[ωB97X-D3(BJ)] Nb(C2H5)F4···Zn(C2H5)F product complex formed by gas-phase ligand exchange between NbF5 and Zn(C2H5)2, singlet: Zn–F separation for the bond created by the reaction = 2.05 angstrom, Mayer bond index of the Zn-F bond that the reaction creates = 0.28
[r²SCAN] (201)[010] symmetric tilt grain boundary in θ-CuAl2 (remark: may include another fault beside the boundary): d_min(Al-Al) = 2.65 angstrom, min. Al-Cu interatomic distance, d_min = 2.47 angstrom, d_min(Cu-Cu) = 2.40 angstrom
[GGA-PBEsol] tantalum nitride (No. 225), randomly placed Al atoms on Ta sites, 12.0 per 100 lattice sites, or 24% of the Ta sites (remark: the perfect host distorts too): typical Al–Al NN distance = 2.91 angstrom, typical separation of Al from its nearest Ta neighbour = 3.03 angstrom, typical separation of Al from its nearest N neighbour = 1.97 angstrom, typical Ta–Ta NN distance = 2.85 angstrom, typical separation of Ta from its nearest N neighbour = 2.14 angstrom, typical N–N NN distance = 2.80 angstrom
[GGA-PBEsol] perovskite polymorph of KTaO3, (001) film at 0% biaxial strain, space group Pm-3m (remark: not checked against measurements): lowest optical phonon frequency ω(Γ) for the 20-atom cell with no LO-TO correction = 56 cm⁻¹, ω_max(Γ) (optical modes, 20-atom cell, no LO-TO splitting) = 920 cm⁻¹
[r2SCAN-D4//ωB97X-D3(BJ)] the gas-phase dissociative ionization e⁻ + WF6(NHMe2) → WF5(NHMe2) + F⁺ + 2 e⁻ (remark: not checked against measurements): thermochemical threshold at 0 K = 21.87 eV
[HSE06 (relaxed in HSE06)] interstitial O in amorphous Ga-Zn oxide (Ga:Zn = 1:5), at a site where it rests at charge 0 as a peroxide ion, with O bonded to Zn at 1.97 Å, Zn at 2.26 Å, Zn at 2.31 Å, Zn at 2.35 Å, and O bonded to Zn at 2.01 Å, Zn at 2.16 Å (remark: a learned potential made the glass; not checked against measurements, and a related check on crystals missed; one site in one model): effective correlation energy U_eff = -0.58 eV
[r2SCAN+rVV10] Si44N62H26 supercell representing amorphous SiN:H with 20 at% H, one N2 molecule, at one cell's bottleneck, in a ring of 6 Si and 6 N atoms, centred 1.07 Å from the nearest atom of the undisturbed glass, closest contact N to H 2.14 Å, at the transition state (remark: the glass is a bond-switching model; for the intact gas, which may also react with the glass): net AIM charge on the molecule = -0.14 e, internuclear distance of the molecule's bond = 1.122 angstrom, maximum displacement d_max of any glass atom = 1.49 angstrom, glass strain energy = 1.52 eV
[HSE06-D3//r2SCAN+rVV10] atomic N adsorbate on non-crystalline InGaZnO4 with 6.9 OH per nm², coverage 0.86 per nm² (remark: not checked against measurements; one small patch, and a learned potential made the glass; the surface is metastable, as it has a lower form; a bond of the surface opens): energy of adsorption, negative when adsorption is favorable = -1.81 eV, adsorption energy with respect to 1/2 N2(g) = 3.10 eV
[r2SCAN+rVV10] single Co adatom on 4H-SiC(0001), with one H on each top Si atom (remark: this method missed its lab check on metal adatoms): Ead, free-atom reference (negative for exothermic adsorption) = -2.375 eV
[PBEsol ΔSCF on r2SCAN+rVV10 geometries] bare Si(100), with buckled dimers (p(2×2)), Si atom (in Cl5Si2; bonded to 2 Cl and Si, and to Si of the surface) of reacted Si2Cl6 (split into Cl5Si2 (on Si) and Cl (on Si)), coverage 0.85 per nm² (remark: its lab check passed, but had no case like this; other products may be lower): Si 2p3/2 BE (vs. E_vac of the adsorbate-free surface, one-point calibration to experiment) = 106.60 eV, Si 2p3/2 CLS relative to the substrate component = 2.26 eV
[r²SCAN] bixbyite indium oxide, mercury incorporated on the indium sublattice (HgIn), charge -1, on the In site with 6 O at 2.13 to 2.23 Å, atom: In with 6 O at 2.12 to 2.21 Å, 3.4 Å from the defect: ground-state Bader charge of In = 1.94 e, change in In Bader charge relative to the perfect crystal = 0.00 e
[rev-vdW-DF2] SiF2N(CH3)2* → N(CH3)2* + SiF2* on Si-terminated NiSi2(111): dTS(N-Si), breaking bond = 3.03 angstrom, magnitude of the imaginary vibrational wavenumber at the saddle point, slab kept rigid = 24 cm⁻¹, net Bader charge on the adsorbate in the activated complex = -0.65 e, E_ZPE(TS) − E_ZPE(IS) = -0.05 eV